Within PBEsol ΔSCF on HSE06 geometries, an O atom (bonded to 2 Si at 1.57 to 1.75 Å with an angle of 136°; 2.3 Å from the defect's centre; 3.1 Å into the amorphous SiO2 from the interface) at interstitial H (charge -1; 4.5 Å into the amorphous SiO2 from the interface) in a stack of SiO2 on (001)-oriented Si0.75Ge0.25 strained to match the silicon lattice (remark: atoms' shifts narrowly missed their lab check; one small model of the interface; the alloy is an ordered stand-in) is found to have a ΔBE(O 1s) vs. the interior mean of defect-free amorphous SiO2 of -2.54 eV, an O 1s binding energy shift due to initial-state effects, relative to the line averaged over the interior of the amorphous SiO2 before the defect is introduced of -2.20 eV and a screening contribution to the O 1s binding-energy shift with respect to the average inside the a-SiO2 without the defect of -0.34 eV.

Rh(hfac)(CO)2 adsorbed on Rh(111) precovered with 5.7 NH per nm² (1.57 nm² cell, hfac: hexafluoroacetylacetonate) was studied in rev-vdW-DF2 (remark: this method missed its lab check on clean surfaces), where its adsorption energy E_ads (negative = bound) equals -2.76 eV and its change in E_ads with respect to the pristine surface (positive = less strongly bound) equals 0.63 eV.

Within r2SCAN ΔSCF on r2SCAN+rVV10 geometries, an O atom (bonded to C and Al, and to Cu of the surface) of intact adsorbed AlMe2(OiPr) on pristine copper (111) substrate (θ = 0.67 nm⁻²) (remark: its lab check passed, but had no case like this) is found to have an O 1s binding energy (referenced to the Fermi level, calibrated to one measured line) of 530.86 eV.

Within r2SCAN with HSE06 band edges + a polaron self-interaction correction, Sr_{Y} in trigonal YOF (remark: a charge may not be stable; the host's gap may be too narrow; the carriers probably lie mostly on the host's atoms; this method missed its lab check) is found to have a (1-/0) thermodynamic transition level above the valence band edge of 1.51 eV and a (1-/0) thermodynamic transition level below the conduction band edge of 5.13 eV.

An O atom (bonded to 1 In, 1 Ga and 1 Zn at 1.80 to 2.12 Å) in melt-quenched amorphous InGaZnO4 (quench rate 3 K/ps) (no defects, quench #6) was studied in r2SCAN with semicore states (remark: such values missed their lab check; a learned potential made the glass), where its C_Q(¹⁷O) equals 4.72 MHz.

The reaction N-SiH2Me* + NH3 → N-SiHMe(NH2)* + H2 (co-reactant's ligand exchange; following N-H* + SiH3Me → N-SiH2Me* + H2; the grafted Si is bonded to one NH of the surface) on β-Si3N4(0001) functionalized with 6.0 NH2 and 6.0 NH per square nanometer (slab area 1.50 nm² per cell) was studied in transition-state theory on HSE06-D3(BJ)//r2SCAN+rVV10 (remark: r2SCAN+rVV10 missed its lab check on barriers), where its log10 of the number of barrier crossings per second per free site from the gas at 1 Torr and 100 °C equals -16.5, its log10 of the number of barrier crossings per second per free site from the gas at 1 Torr and 200 °C equals -12.7, its log10 of the number of barrier crossings per second per free site from the gas at 1 Torr and 300 °C equals -10.2, its log10 of the number of barrier crossings per second per free site from the gas at 1 Torr and 400 °C equals -8.5, its lg(k/s⁻¹) for passage over the barrier from the adsorbed state at 100 °C equals -9.5 and its lg(k/s⁻¹) for passage over the barrier from the adsorbed state at 200 °C equals -5.1.

Within rev-vdW-DF2, the reaction Ru(Me-amd)2(CO)2* → Ru(CH3NC(CH3)NCH2)(Me-amd)(CO)2* + H* on Ru(0001) precovered with 5.7 NH per nm² (1.59 nm² cell, Me-amd: N,N'-dimethylacetamidinate) is found to have a C-H bond length in the transition state (breaking bond) of 1.49 Å, a ν_imag of the transition state (magnitude, slab frozen) of 881 1/cm, a net adsorbate charge at the transition state from Bader analysis of -1.20 e and a ZPE correction to Ea,fwd of -0.14 eV.

Within r²SCAN, w-AlN with 6.25% O on the anion sublattice and 2.08% compensating vacancies on the cation sublattice ((0001) film at 0% biaxial strain, Al47N45O3 cell, uniform polarization reversal through the layered hexagonal structure) (remark: the same calculation in r2SCAN+rVV10 missed its lab check; real films switch at far lower fields) is found to have an Ec (intrinsic, max. path slope, forward) of 38.9 MV/cm and an intrinsic coercive field from the maximum slope of the switching path, backward of 38.9 MV/cm.

Ru_2 adsorbed on 4H-SiC(0001) precovered with 1 ML of H (one atop each topmost Si) (best structure found, including reacted configurations) was studied in PBEsol (remark: the same calculation in r2SCAN+rVV10 missed its lab check; it reacts with the surface, and a lower structure may well be missing), where its per-atom dissociation energy of the supported cluster into isolated adatoms equals 0.51 eV.

BCl3 on clean Si(111)-(2×2) with adatoms and rest atoms (molecular adsorption, coverage 0.65 nm⁻²) was studied in r2SCAN+rVV10 (remark: at best metastable, as a reacted form is lower in r2SCAN+rVV10), where its shortest bond from adsorbate B to surface Si equals 2.08 Å and its largest change in B-Cl bond length on adsorption equals 0.121 Å.

The reaction Al-N + H2 → Al-H + H-N of one molecule with one Al-N bond in vitreous Al3O3N (one representative site: d(Al–N) = 1.89 Å, attacked Al neighbors 1 O + 3 N, leaving N neighbors 4 Al, ∠Al–N–Al = 82°, 88°, 114° from this bond) was studied in PBE0-D3(BJ) on r2SCAN+rVV10 geometries (remark: barely checked against measurements; a learned potential made the glass; other bonds change too; probably about 0.2 eV too low, to judge by coupled cluster on molecules; the search is unsure in glasses with a metal; the attacked bond doesn't fully break), where its reaction barrier measured from the free molecule and the empty glass equals 2.77 eV and its ETS − E(lowest state of the molecule beside the bond) equals 0.84 eV.

An F atom (bonded to 2 Hf of the surface) of reacted F2 (split into 2 × F (on Hf)) on hydroxylated m-HfO2(-111) surface with terminal OH, bridging OH and H2O coverages of 2.3, 2.3 and 2.3 nm⁻² (θ = 0.76 nm⁻²) was studied in r2SCAN+rVV10 (remark: other products may be lower), where its shortest F–Hf bond length to the surface equals 2.09 Å, its largest F(adsorbate)–Hf(surface) bond distance equals 2.33 Å and its Δz above the uppermost heavy atom of the adsorbate-free surface equals -0.8 Å.

a Si dangling bond (backed by two Si and one O) near the interface of Al-doped HfO2/SiO2 on Si(001) (0.4 Å into the Si from interface 4, the lower (001) face of Si against SiO2, total charge 0, reaction: Si• + H2 → Si-H + H) was studied in r2SCAN+rVV10 + transition-state theory with a kT/h prefactor (remark: one path at one site in one model; the released atom ends up bonded, not free; an end point may not be fully relaxed; more than one step, with one saddle converged; the path dips below its start; the reactants have a lower arrangement; the same calculation in HSE06 missed its lab check), where its log10 of the forward rate constant (s⁻¹) from the ZPE-corrected barrier at 125 °C equals 5.1 and its log10 of the forward rate constant (s⁻¹) from the ZPE-corrected barrier at 400 °C equals 8.5.

Within r²SCAN, Pb_{Ga} in ordered Ga0.875Al0.125As (space group F-43m, No. 216) (ordered-alloy cell, site 4a, As coordination number 4, mean interatomic distance to these As atoms 2.46 Å) is found to have a d_min(Pb–As), q = 0 of 2.72 Å and an off-center distance of the Pb dopant, charge state 0 of 0.02 Å.

Within r2SCAN with semicore states, a Ga atom (bonded to 4 O at 1.84 to 1.95 Å) in amorphous In-Ga-Zn oxide (In:Ga:Zn = 2:3:1) (defect-free, quenched sample 6) (remark: such values missed their lab check; a learned potential made the glass) is found to have a C_Q (e²qQ/h) of ⁷¹Ga of 19.0 MHz.

Within binary-encounter-Bethe (BEB) theory on Hartree-Fock orbitals with an ωB97M-V threshold, gaseous Al(nPr)Cl (name: chloro(propyl)aluminium) (remark: this method missed its lab check) is found to have a σ_max (total electron-impact ionization) of 14.5 Å².